Sr6Co(CN2)2N3 [P21212]
functional: r²SCAN
vibrational Helmholtz energy A_vib at 50 K: 68 meV/atom
vibrational Helmholtz energy A_vib at 100 K: 65 meV/atom
vibrational Helmholtz energy A_vib at 200 K: 52 meV/atom
vibrational Helmholtz energy A_vib at 298 K: 29 meV/atom
vibrational Helmholtz energy A_vib at 600 K: -77 meV/atom
vibrational Helmholtz energy A_vib at 1000 K: -271 meV/atom

MgSb2S4 [C2/m]
functional: r2SCAN+rVV10
vibrational Helmholtz energy A_vib at 50 K: 35 meV/atom
vibrational Helmholtz energy A_vib at 100 K: 32 meV/atom
vibrational Helmholtz energy A_vib at 200 K: 14 meV/atom
vibrational Helmholtz energy A_vib at 298 K: -14 meV/atom
vibrational Helmholtz energy A_vib at 600 K: -142 meV/atom
vibrational Helmholtz energy A_vib at 1000 K: -370 meV/atom

SrGa2B2O7 [Cmcm]
functional: r²SCAN
vibrational Helmholtz energy A_vib at 50 K: 93 meV/atom
vibrational Helmholtz energy A_vib at 100 K: 91 meV/atom
vibrational Helmholtz energy A_vib at 200 K: 83 meV/atom
vibrational Helmholtz energy A_vib at 298 K: 68 meV/atom
vibrational Helmholtz energy A_vib at 600 K: -9 meV/atom
vibrational Helmholtz energy A_vib at 1000 K: -162 meV/atom

NaLiS [P4/nmm]
functional: r²SCAN
vibrational Helmholtz energy A_vib at 50 K: 44 meV/atom
vibrational Helmholtz energy A_vib at 100 K: 42 meV/atom
vibrational Helmholtz energy A_vib at 200 K: 30 meV/atom
vibrational Helmholtz energy A_vib at 298 K: 7 meV/atom
vibrational Helmholtz energy A_vib at 600 K: -101 meV/atom
vibrational Helmholtz energy A_vib at 1000 K: -303 meV/atom

SrCaMgSbP [Cmc21]
functional: r2SCAN+rVV10
vibrational Helmholtz energy A_vib at 50 K: 31 meV/atom
vibrational Helmholtz energy A_vib at 100 K: 27 meV/atom
vibrational Helmholtz energy A_vib at 200 K: 7 meV/atom
vibrational Helmholtz energy A_vib at 298 K: -23 meV/atom
vibrational Helmholtz energy A_vib at 600 K: -158 meV/atom
vibrational Helmholtz energy A_vib at 1000 K: -397 meV/atom

post-aragonite BaCO3
functional: r²SCAN
vibrational Helmholtz energy A_vib at 50 K: 94 meV/atom
vibrational Helmholtz energy A_vib at 100 K: 91 meV/atom
vibrational Helmholtz energy A_vib at 200 K: 79 meV/atom
vibrational Helmholtz energy A_vib at 298 K: 59 meV/atom
vibrational Helmholtz energy A_vib at 600 K: -32 meV/atom
vibrational Helmholtz energy A_vib at 1000 K: -203 meV/atom

Cs3Mo2Br9 [P63/mmc]
functional: r2SCAN+U+rVV10
vibrational Helmholtz energy A_vib at 50 K: 17 meV/atom
vibrational Helmholtz energy A_vib at 100 K: 9 meV/atom
vibrational Helmholtz energy A_vib at 200 K: -23 meV/atom
vibrational Helmholtz energy A_vib at 298 K: -67 meV/atom
vibrational Helmholtz energy A_vib at 600 K: -245 meV/atom
vibrational Helmholtz energy A_vib at 1000 K: -540 meV/atom

Sc3ZrO6 [P21/m]
functional: r²SCAN
vibrational Helmholtz energy A_vib at 50 K: 68 meV/atom
vibrational Helmholtz energy A_vib at 100 K: 67 meV/atom
vibrational Helmholtz energy A_vib at 200 K: 61 meV/atom
vibrational Helmholtz energy A_vib at 298 K: 47 meV/atom
vibrational Helmholtz energy A_vib at 600 K: -30 meV/atom
vibrational Helmholtz energy A_vib at 1000 K: -188 meV/atom

CuHg2AlS4 [I-4]
functional: r²SCAN
vibrational Helmholtz energy A_vib at 50 K: 35 meV/atom
vibrational Helmholtz energy A_vib at 100 K: 29 meV/atom
vibrational Helmholtz energy A_vib at 200 K: 8 meV/atom
vibrational Helmholtz energy A_vib at 298 K: -24 meV/atom
vibrational Helmholtz energy A_vib at 600 K: -163 meV/atom
vibrational Helmholtz energy A_vib at 1000 K: -405 meV/atom

MnO2 [Fd-3m]
functional: r2SCAN+U
vibrational Helmholtz energy A_vib at 50 K: 83 meV/atom
vibrational Helmholtz energy A_vib at 100 K: 82 meV/atom
vibrational Helmholtz energy A_vib at 200 K: 77 meV/atom
vibrational Helmholtz energy A_vib at 298 K: 67 meV/atom
vibrational Helmholtz energy A_vib at 600 K: 3 meV/atom
vibrational Helmholtz energy A_vib at 1000 K: -136 meV/atom

BaSi(PO4)2 [C2/m]
functional: r²SCAN
vibrational Helmholtz energy A_vib at 50 K: 98 meV/atom
vibrational Helmholtz energy A_vib at 100 K: 97 meV/atom
vibrational Helmholtz energy A_vib at 200 K: 90 meV/atom
vibrational Helmholtz energy A_vib at 298 K: 77 meV/atom
vibrational Helmholtz energy A_vib at 600 K: 9 meV/atom
vibrational Helmholtz energy A_vib at 1000 K: -131 meV/atom

AgInS2 [R-3m]
functional: r²SCAN
vibrational Helmholtz energy A_vib at 50 K: 31 meV/atom
vibrational Helmholtz energy A_vib at 100 K: 25 meV/atom
vibrational Helmholtz energy A_vib at 200 K: 2 meV/atom
vibrational Helmholtz energy A_vib at 298 K: -31 meV/atom
vibrational Helmholtz energy A_vib at 600 K: -176 meV/atom
vibrational Helmholtz energy A_vib at 1000 K: -427 meV/atom

Dy2HfS5 [Pnma]
functional: r²SCAN
vibrational Helmholtz energy A_vib at 50 K: 37 meV/atom
vibrational Helmholtz energy A_vib at 100 K: 33 meV/atom
vibrational Helmholtz energy A_vib at 200 K: 17 meV/atom
vibrational Helmholtz energy A_vib at 298 K: -10 meV/atom
vibrational Helmholtz energy A_vib at 600 K: -134 meV/atom
vibrational Helmholtz energy A_vib at 1000 K: -356 meV/atom

Ba2FeO4 [P21/c]
functional: r2SCAN+U
vibrational Helmholtz energy A_vib at 50 K: 49 meV/atom
vibrational Helmholtz energy A_vib at 100 K: 46 meV/atom
vibrational Helmholtz energy A_vib at 200 K: 30 meV/atom
vibrational Helmholtz energy A_vib at 298 K: 5 meV/atom
vibrational Helmholtz energy A_vib at 600 K: -110 meV/atom
vibrational Helmholtz energy A_vib at 1000 K: -320 meV/atom

AgPSe3 [C2/m]
functional: r2SCAN+rVV10
vibrational Helmholtz energy A_vib at 50 K: 29 meV/atom
vibrational Helmholtz energy A_vib at 100 K: 22 meV/atom
vibrational Helmholtz energy A_vib at 200 K: -4 meV/atom
vibrational Helmholtz energy A_vib at 298 K: -41 meV/atom
vibrational Helmholtz energy A_vib at 600 K: -195 meV/atom
vibrational Helmholtz energy A_vib at 1000 K: -459 meV/atom

Ba2GaNbO6 [Fm-3m]
functional: r²SCAN
vibrational Helmholtz energy A_vib at 50 K: 57 meV/atom
vibrational Helmholtz energy A_vib at 100 K: 56 meV/atom
vibrational Helmholtz energy A_vib at 200 K: 45 meV/atom
vibrational Helmholtz energy A_vib at 298 K: 27 meV/atom
vibrational Helmholtz energy A_vib at 600 K: -69 meV/atom
vibrational Helmholtz energy A_vib at 1000 K: -251 meV/atom

Ba2CaF8 [Cm]
functional: r²SCAN
vibrational Helmholtz energy A_vib at 50 K: 36 meV/atom
vibrational Helmholtz energy A_vib at 100 K: 33 meV/atom
vibrational Helmholtz energy A_vib at 200 K: 16 meV/atom
vibrational Helmholtz energy A_vib at 298 K: -12 meV/atom
vibrational Helmholtz energy A_vib at 600 K: -137 meV/atom
vibrational Helmholtz energy A_vib at 1000 K: -362 meV/atom

AgZnF6 [R-3]
functional: r²SCAN
vibrational Helmholtz energy A_vib at 50 K: 48 meV/atom
vibrational Helmholtz energy A_vib at 100 K: 45 meV/atom
vibrational Helmholtz energy A_vib at 200 K: 32 meV/atom
vibrational Helmholtz energy A_vib at 298 K: 10 meV/atom
vibrational Helmholtz energy A_vib at 600 K: -99 meV/atom
vibrational Helmholtz energy A_vib at 1000 K: -300 meV/atom

KNdS2 [R-3m]
functional: r2SCAN+rVV10
vibrational Helmholtz energy A_vib at 50 K: 30 meV/atom
vibrational Helmholtz energy A_vib at 100 K: 26 meV/atom
vibrational Helmholtz energy A_vib at 200 K: 7 meV/atom
vibrational Helmholtz energy A_vib at 298 K: -22 meV/atom
vibrational Helmholtz energy A_vib at 600 K: -157 meV/atom
vibrational Helmholtz energy A_vib at 1000 K: -395 meV/atom

La2Si3O9 [P63/m]
functional: r²SCAN
vibrational Helmholtz energy A_vib at 50 K: 84 meV/atom
vibrational Helmholtz energy A_vib at 100 K: 83 meV/atom
vibrational Helmholtz energy A_vib at 200 K: 74 meV/atom
vibrational Helmholtz energy A_vib at 298 K: 58 meV/atom
vibrational Helmholtz energy A_vib at 600 K: -21 meV/atom
vibrational Helmholtz energy A_vib at 1000 K: -179 meV/atom

Gd2ZrO5 [Cmcm]
functional: r²SCAN
vibrational Helmholtz energy A_vib at 50 K: 58 meV/atom
vibrational Helmholtz energy A_vib at 100 K: 56 meV/atom
vibrational Helmholtz energy A_vib at 200 K: 46 meV/atom
vibrational Helmholtz energy A_vib at 298 K: 27 meV/atom
vibrational Helmholtz energy A_vib at 600 K: -69 meV/atom
vibrational Helmholtz energy A_vib at 1000 K: -251 meV/atom

Sr2Bi2O5 [P21/c]
functional: r²SCAN
vibrational Helmholtz energy A_vib at 50 K: 45 meV/atom
vibrational Helmholtz energy A_vib at 100 K: 41 meV/atom
vibrational Helmholtz energy A_vib at 200 K: 24 meV/atom
vibrational Helmholtz energy A_vib at 298 K: -1 meV/atom
vibrational Helmholtz energy A_vib at 600 K: -121 meV/atom
vibrational Helmholtz energy A_vib at 1000 K: -337 meV/atom

tetragonal MnFeAs [P4/nmm]
functional: r²SCAN
vibrational Helmholtz energy A_vib at 50 K: 32 meV/atom
vibrational Helmholtz energy A_vib at 100 K: 29 meV/atom
vibrational Helmholtz energy A_vib at 200 K: 12 meV/atom
vibrational Helmholtz energy A_vib at 298 K: -16 meV/atom
vibrational Helmholtz energy A_vib at 600 K: -145 meV/atom
vibrational Helmholtz energy A_vib at 1000 K: -375 meV/atom

FeSn2(CN)6 [P-3]
functional: r2SCAN+rVV10
vibrational Helmholtz energy A_vib at 50 K: 103 meV/atom
vibrational Helmholtz energy A_vib at 100 K: 101 meV/atom
vibrational Helmholtz energy A_vib at 200 K: 90 meV/atom
vibrational Helmholtz energy A_vib at 298 K: 73 meV/atom
vibrational Helmholtz energy A_vib at 600 K: -14 meV/atom
vibrational Helmholtz energy A_vib at 1000 K: -179 meV/atom